Calculated properties

[DD-PBE0 on HSE06 geometries] silicon-I, Ga–Zn complex (GaSi–ZnSi), charge 0, spin 1/2, about Cs symmetry, nucleus: Si with 1 Zn at 2.32 Å and 3 Si at 2.33 to 2.36 Å, 4.06 Å from the atom with the most spin (remark: probably depends on the cell's size): net spin on the atom (in its Voronoi cell) = 0.004 electrons
[r²SCAN on HSE06 geometries] 4H-silicon carbide, N–N complex (N_i–N_i), 4H polytype, charge -1, spin 1/2, about C1 symmetry, nucleus: Si with 4 C at 1.84 to 1.89 Å, 2.52 Å from the atom with the most spin (remark: this charge is never the stable one): net spin on the atom (in its Voronoi cell) = 0.043 electrons
[DFT-HSE06] m-hafnium oxide, interstitial Au atom (Au_i), charge +2, spin 1/2, about Ci symmetry, nucleus: Hf with 7 O at 2.02 to 2.26 Å and 1 Au at 2.61 Å, 2.61 Å from the atom with the most spin, mean of 2 alike (remark: this charge is never the stable one): net spin on the atom (in its Voronoi cell) = -0.008 electrons, net p spin on the atom (in its PAW sphere) = -0.001 electrons, net d spin on the atom (in its PAW sphere) = -0.006 electrons
[PBEsol on HSE06 geometries] beta-silicon nitride, substitutional Pt on the Si site (PtSi), charge -1, spin 1/2, about C1 symmetry, nucleus: Si with 4 N at 1.66 to 1.74 Å, 3.11 Å from the atom with the most spin: net spin on the atom (in its Voronoi cell) = 0.006 electrons
[DD-PBE0 on HSE06 geometries] alpha-quartz SiO2 (P3221), interstitial N, charge 0, spin 1/2, about C1 symmetry, nucleus: Si with 4 O at 1.61 Å, 4.23 Å from the atom with the most spin: net spin on the atom (in its Voronoi cell) = 0.000 electrons
[r²SCAN on HSE06 geometries] zinc-blende gallium phosphide, P vacancy (VP), charge -2, spin 1/2, about C2 symmetry, nucleus: P with 4 Ga at 2.36 to 2.58 Å, 4.01 Å from the atom with the most spin, mean of 2 alike (remark: this charge is never the stable one): net spin on the atom (in its Voronoi cell) = 0.020 electrons
[r²SCAN on HSE06 geometries] bixbyite indium oxide (Ia-3, No. 206), Ti–vacancy complex (TiIn–VIn), charge -1, spin 1/2, on the In site with 6 O at a mean 2.18 Å and the In site with 6 O at a mean 2.19 Å, about C1 symmetry, nucleus: In with 6 O at 2.13 to 2.23 Å, 4.7 Å from the atom with the most spin (remark: this charge is never the stable one): net spin on the atom (in its Voronoi cell) = 0.000 electrons
[PBEsol on HSE06 geometries] zinc-blende Si0.5Ge0.5 (F-43m, No. 216), C–vacancy complex (CSi–VSi), an ordered alloy, charge -1, spin 1/2, about Cs symmetry, nucleus: Si with 4 Ge at 2.39 to 2.50 Å, 4.29 Å from the atom with the most spin, mean of 2 alike (remark: the ground state is unsure; may be spin-contaminated): net spin on the atom (in its Voronoi cell) = 0.007 electrons
[DFT-HSE06] α-gallium nitride, interstitial Fe atom (Fe_i), charge +3, spin 5/2, about C3v symmetry, nucleus: Ga with 4 N at 1.88 to 2.06 Å and 1 Fe at 2.54 Å, 2.54 Å from the atom with the most spin, mean of 3 alike: net spin on the atom (in its Voronoi cell) = -0.005 electrons, net s spin on the atom (in its PAW sphere) = -0.002 electrons, net p spin on the atom (in its PAW sphere) = -0.009 electrons, net d spin on the atom (in its PAW sphere) = 0.008 electrons